With r²SCAN, we obtain for triclinic Sr$_5$GdYAl(BNO$_2$)(BO$_3$)$_5$ (P1) a compression modulus of 89 GPa. With r²SCAN, we obtain for MnPd15S16 (C2/m) a compression modulus of 121 GPa. Calculations on Zr8Ge8Sb2AsTe5 (Cmm2) with r²SCAN yield a compression modulus of 96 GPa. With r²SCAN, we obtain for Sr3NTe (Cmcm) a compression modulus of 25 GPa. Calculations on ScCu4Ag (F-43m) with r²SCAN yield a compression modulus of 131 GPa. With r²SCAN, we obtain for orthorhombic AuVO$_3$ (Cmcm) a compression modulus of 35 GPa. Calculations on orthorhombic BaSc$_{35}$As$_{25}$S$_{10}$ (Pmmm) with r²SCAN yield a compression modulus of 89 GPa. Calculations on ZrVReO8 (P21) with r2SCAN+rVV10 yield a compression modulus of 64 GPa. With r²SCAN, we obtain for MnCo3 (Fm-3m) a compression modulus of 186 GPa. With r2SCAN+rVV10, we obtain for triclinic Ga$_{13}$As$_5$O$_{32}$ (P-1) a compression modulus of 193 GPa. Calculations on tetragonal BaThSbS (P4/nmm) with DFT-LDA yield a compression modulus of 69 GPa. Calculations on orthorhombic Sc$_4$Hf$_2$C$_4$IBr (Pmma) with r²SCAN yield a compression modulus of 117 GPa. With r²SCAN, we obtain for HfTi2C (Cmmm) a compression modulus of 140 GPa. With r²SCAN, we obtain for orthorhombic MoIr (Pmma) a compression modulus of 333 GPa. With r2SCAN+rVV10, we obtain for rhombohedral KPb$_2$BiSe$_2$S$_2$ (R-3m) a compression modulus of 44 GPa. With r²SCAN, we obtain for trigonal Y$_6$Ge$_2$SiS$_{14}$ (P3) a compression modulus of 67 GPa. With r²SCAN, we obtain for rhombohedral Pd$_2$CuAg (R-3m) a compression modulus of 155 GPa. With r2SCAN+rVV10, we obtain for RbKCuVSe4 (C2) a compression modulus of 23 GPa. Calculations on hexagonal Ag$_3$F (P6$_3$/mcm) with r2SCAN+D3 yield a compression modulus of 101 GPa. Calculations on tetragonal LiZr$_2$Ge$_2$PS (P4/nmm) with r²SCAN yield a compression modulus of 109 GPa. Calculations on monoclinic GaAsO$_4$ (gallium(III) arsenate) (P2$_1$/c) with r2SCAN+rVV10 yield a compression modulus of 106 GPa. Calculations on tetragonal Y$_8$MgCd$_3$Se$_{16}$ (P-4m2) with r2SCAN+rVV10 yield a compression modulus of 59 GPa. Calculations on orthorhombic NdNiGe (Pnma) with GGA-PBEsol yield a compression modulus of 95 GPa. Calculations on rhombohedral Sr$_4$Zr$_2$GeSiO$_{12}$ (R-3) with r²SCAN yield a compression modulus of 189 GPa. With r²SCAN, we obtain for orthorhombic TiGeO$_4$ (Cmmm) a compression modulus of 241 GPa. Calculations on rhombohedral LiCr$_4$N$_5$ (R-3m) with r²SCAN yield a compression modulus of 200 GPa. Calculations on monoclinic Na$_4$CuCl$_5$ (C2/m) with r²SCAN yield a compression modulus of 20 GPa. With r2SCAN+rVV10, we obtain for triclinic InCs2BTe5 (P1, No. 1) a compression modulus of 14 GPa. With r²SCAN, we obtain for BaMgCdTe3 (Cmcm) a compression modulus of 30 GPa. With r2SCAN+rVV10, we obtain for SnV2I6 (P-31m) a compression modulus of 33 GPa. With r²SCAN, we obtain for hexagonal ScNb$_2$AlB$_4$ (P6$_3$/mmc) a compression modulus of 202 GPa. With r²SCAN, we obtain for tetragonal TaW$_3$Si$_8$ (P4/mmm) a compression modulus of 223 GPa.